The initial uptake of Mo(CO)6 with no inhibitor on bare Mo(110) versus amorphous Si3N4 with 4.3 F and 4.3 NH per nm² (p_precursor = 10 Pa) was studied in transition-state theory on r2SCAN+rVV10 (no better than guessing on published processes) (remark: this method missed its lab check on sticking probabilities; first steps on ideal surfaces, not a film's selectivity; one patch of a glass that a learned potential made; the slab has a lower form; this approach missed its lab check on selectivity; uptake on Mo(110) may be too high), where its log10 of the uptake rate on Mo(110) over that on fluorinated Si3N4 (150 °C) equals 13.8, its log10 of the uptake rate on Mo(110) over that on fluorinated Si3N4 (250 °C) equals 11.9 and its log10 of the uptake rate on Mo(110) over that on fluorinated Si3N4 (350 °C) equals 10.5.